First-principles data

We ran r2SCAN+rVV10 on HgCdTe2(112) [P-4m2] [zincblende (110)] grown on InGaSb2(112) [P-4m2] [zincblende (110)], lattice match 4 (remark: not checked against measurements) and found that its VBO (HgCdTe2 relative to InGaSb2) is -0.40 eV and its CBO (HgCdTe2 relative to InGaSb2) is -0.21 eV.